Calculated properties

Crystal & Symmetry & Method & Remark & Highest optical phonon frequency at Γ [cm-1] \\
\hline
Nb$_{6}$WSi & No. 200 & DFT-PBEsol & without LO-TO splitting & 267 \\
Sr$_{2}$MgPb$_{3}$ & No. 8 & MACE-MPA-0 (machine-learned potential) & without LO-TO splitting & 197 \\
UMn$_{2}$Sn$_{2}$ & No. 139 & PET-OMat-S (machine-learned potential) & not the ground state; doubtful: it relaxed to a cell whose proportions differ from the given one's by over 8%; without LO-TO splitting & 217 \\
Nb$_{2}$TiO$_{6}$ & No. 15 & MACE-MPA-0 (machine-learned potential) & without LO-TO splitting & 567 \\
AuRhS$_{2}$ & No. 194 & DFT-PBEsol & without LO-TO splitting & 438 \\
Co$_{3}$Al$_{2}$Se$_{6}$ & No. 146 & MACE-MPA-0 (machine-learned potential) & without LO-TO splitting & 356 \\
Mg3HfCo8 & P3m1 & MACE-MPA-0 (machine-learned potential) & without LO-TO splitting & 293 \\
Cs$_{2}$ZnS$_{2}$ & No. 72 & PET-OMAD-S (machine-learned potential) & without LO-TO splitting & 295 \\
zinc metasilicate & No. 72 & DFT (r2SCAN) & without LO-TO splitting & 1126 \\
SrPd2SnP & I4mm & SevenNet-l3i5 (machine-learned potential) & without LO-TO splitting & 251 \\
YScIn2N4 & I-4m2 & PET-MAD-S 1.6 (machine-learned potential) & without LO-TO splitting & 532 \\
CsRbMnF$_{5}$ & No. 47 & SevenNet-l3i5 (machine-learned potential) & without LO-TO splitting & 524 \\
MgTi$_{2}$C & No. 160 & SevenNet-0 (machine-learned potential) & without LO-TO splitting & 503 \\
Y4PdO7 & C2/m & SevenNet-0 (machine-learned potential) & without LO-TO splitting & 635 \\
MgSc$_{2}$Co & No. 123 & PET-OMat-S (machine-learned potential) & without LO-TO splitting & 252 \\
BeZn$_{4}$S$_{3}$Se$_{2}$ & No. 119 & DFT-PBEsol & without LO-TO splitting & 534 \\